First-principles data

C5H4AgN2O6Re (P21/c, no. 14)
functional: r2SCAN+rVV10
electrons per atom (filled shells, Ag 4d): 9.8
band centre from the valence band top (filled shells, Ag 4d): -1.85 eV
electrons per atom (filled shells, Re 5d): 3.9
band centre from the valence band top (filled shells, Re 5d): -5.92 eV
electrons per atom (filled shells, C 2p): 2.3
band centre from the valence band top (filled shells, C 2p): -6.24 eV

Nd2ONCl (P3m1)
functional: DFT-r2SCAN
electrons per atom (filled shells, Cl 3p): 5.5
band centre from the valence band top (filled shells, Cl 3p): -4.07 eV

ZrTiZnN (Cmcm)
functional: DFT-r2SCAN
electrons per atom (filled shells, N 2p): 4.1
band centre from the Fermi level (filled shells, N 2p): -5.40 eV

BaNd2Mo4O16 (C2/c, no. 15)
functional: DFT-r2SCAN
electrons per atom (filled shells, Ba 5p): 5.9
band centre from the valence band top (filled shells, Ba 5p): -9.79 eV
electrons per atom (filled shells, Nd 5d): 1.1
band centre from the valence band top (filled shells, Nd 5d): -3.01 eV
electrons per atom (filled shells, Mo 4d): 3.4
band centre from the valence band top (filled shells, Mo 4d): -3.75 eV

HfPd5Au6 (Immm, no. 71)
functional: DFT-r2SCAN
electrons per atom (filled shells, Hf 5d): 2.8
band centre from the Fermi level (filled shells, Hf 5d): -3.78 eV
electrons per atom (filled shells, Pd 4d): 9.4
band centre from the Fermi level (filled shells, Pd 4d): -2.41 eV
electrons per atom (filled shells, Au 5d): 9.7
band centre from the Fermi level (filled shells, Au 5d): -4.59 eV

LaAuZn3 (Cmcm, no. 63)
functional: DFT-r2SCAN
electrons per atom (filled shells, Zn 3d): 10
band centre from the Fermi level (filled shells, Zn 3d): -7.32 eV

Er3Fe4Ge4 (Immm, no. 71)
functional: DFT-r2SCAN
electrons per atom (filled shells, Er 5d): 2.3
band centre from the Fermi level (filled shells, Er 5d): -2.80 eV
electrons per atom (filled shells, Fe 3d): 6.7
band centre from the Fermi level (filled shells, Fe 3d): -2.64 eV
electrons per atom (filled shells, Ge 4s): 1.4
band centre from the Fermi level (filled shells, Ge 4s): -9.20 eV

Mg6RhSb2 (P-62m, no. 189)
functional: DFT-r2SCAN
electrons per atom (filled shells, Rh 4d): 9.1
band centre from the Fermi level (filled shells, Rh 4d): -1.92 eV
electrons per atom (filled shells, Sb 5s): 1.9
band centre from the Fermi level (filled shells, Sb 5s): -9.49 eV
electrons per atom (filled shells, Sb 5p): 4.8
band centre from the Fermi level (filled shells, Sb 5p): -2.77 eV

Cu5Cr2O2(PO4)4 (C2/m, no. 12)
functional: r2SCAN+U
electrons per atom (filled shells, O 2p): 5.1
band centre from the valence band top (filled shells, O 2p): -3.71 eV

MgTi2CrIr2Al2 (P-4m2)
functional: DFT-r2SCAN
electrons per atom (filled shells, Al 3p): 2.7
band centre from the Fermi level (filled shells, Al 3p): -3.79 eV

Cs2AgNpI6 (P-3m1, no. 164)
functional: r2SCAN+U
electrons per atom (filled shells, Cs 5p): 6.0
band centre from the valence band top (filled shells, Cs 5p): -8.20 eV
electrons per atom (filled shells, Ag 4d): 9.9
band centre from the valence band top (filled shells, Ag 4d): -2.88 eV
electrons per atom (filled shells, Np 6d): 2.0
electrons per atom (filled shells, Np 5f): 4.2

KNaPbF6 (P-31c, no. 163)
functional: DFT-r2SCAN
electrons per atom (filled shells, F 2p): 5.6
band centre from the valence band top (filled shells, F 2p): -0.68 eV

Mg2PdPt (I4/mmm, no. 139)
functional: DFT-r2SCAN
electrons per atom (filled shells, Pd 4d): 9.6
band centre from the Fermi level (filled shells, Pd 4d): -3.24 eV
electrons per atom (filled shells, Pt 5d): 9.4
band centre from the Fermi level (filled shells, Pt 5d): -3.34 eV

Li2PbSnI6 (R3, no. 146)
functional: r2SCAN+rVV10
electrons per atom (filled shells, I 5p): 5.4
band centre from the valence band top (filled shells, I 5p): -1.99 eV

CuC12N4H8Br2 (P-1)
functional: r2SCAN+rVV10
electrons per atom (filled shells, Cu 3d): 9.4
band centre from the valence band top (filled shells, Cu 3d): -2.19 eV
electrons per atom (filled shells, C 2p): 2.6
band centre from the valence band top (filled shells, C 2p): -5.74 eV
electrons per atom (filled shells, N 2p): 3.4
band centre from the valence band top (filled shells, N 2p): -4.60 eV

La2Ga7Al (P-4m2)
functional: DFT-r2SCAN
electrons per atom (filled shells, La 5d): 2.1
band centre from the Fermi level (filled shells, La 5d): -2.95 eV
electrons per atom (filled shells, La 4f): 0.2
band centre from the Fermi level (filled shells, La 4f): -1.52 eV
electrons per atom (filled shells, Ga 4s): 1.0
band centre from the Fermi level (filled shells, Ga 4s): -7.16 eV

KMn2O(HPO4)(PO4) (P21/m, no. 11)
functional: r2SCAN+U
electrons per atom (filled shells, P 3p): 1.1
band centre from the valence band top (filled shells, P 3p): -6.07 eV
electrons per atom (filled shells, O 2p): 5.1
band centre from the valence band top (filled shells, O 2p): -3.80 eV

Ba6La2Al4O15 (P2/c, no. 13)
functional: DFT-r2SCAN
electrons per atom (filled shells, Ba 5p): 5.9
band centre from the valence band top (filled shells, Ba 5p): -10.62 eV
electrons per atom (filled shells, La 5d): 1.3
band centre from the valence band top (filled shells, La 5d): -2.14 eV
electrons per atom (filled shells, La 4f): 0.3
band centre from the valence band top (filled shells, La 4f): -1.16 eV

IrPdB (P21/m, no. 11)
functional: DFT-r2SCAN
electrons per atom (filled shells, Ir 5d): 7.8
band centre from the Fermi level (filled shells, Ir 5d): -3.62 eV
electrons per atom (filled shells, Pd 4d): 9.2
band centre from the Fermi level (filled shells, Pd 4d): -2.99 eV
electrons per atom (filled shells, B 2p): 2.5
band centre from the Fermi level (filled shells, B 2p): -4.92 eV

La2Pt12Ga7 (P-6, no. 174)
functional: DFT-r2SCAN
electrons per atom (filled shells, Ga 4s): 1.2
band centre from the Fermi level (filled shells, Ga 4s): -7.41 eV
electrons per atom (filled shells, Ga 4p): 2.2
band centre from the Fermi level (filled shells, Ga 4p): -4.16 eV

V12Zn3Si (Pmmm, no. 47)
functional: DFT-r2SCAN
electrons per atom (filled shells, V 3d): 4.1
band centre from the Fermi level (filled shells, V 3d): -1.53 eV
electrons per atom (filled shells, Zn 3d): 9.9
band centre from the Fermi level (filled shells, Zn 3d): -7.33 eV
electrons per atom (filled shells, Si 3p): 3.2
band centre from the Fermi level (filled shells, Si 3p): -3.68 eV

AgBiO3 (C2/m, no. 12)
functional: DFT-r2SCAN
electrons per atom (filled shells, O 2p): 4.9
band centre from the Fermi level (filled shells, O 2p): -3.15 eV

Rb2FeCrSe4 (Fddd, no. 70)
functional: r2SCAN+rVV10
electrons per atom (filled shells, Rb 4p): 6.0
band centre from the valence band top (filled shells, Rb 4p): -11.07 eV
electrons per atom (filled shells, Fe 3d): 6.4
band centre from the valence band top (filled shells, Fe 3d): -3.35 eV
electrons per atom (filled shells, Cr 3d): 4.9
band centre from the valence band top (filled shells, Cr 3d): -2.26 eV

SrMg2N2 (P-3m1)
functional: DFT-r2SCAN
electrons per atom (filled shells, N 2p): 5.0
band centre from the valence band top (filled shells, N 2p): -1.25 eV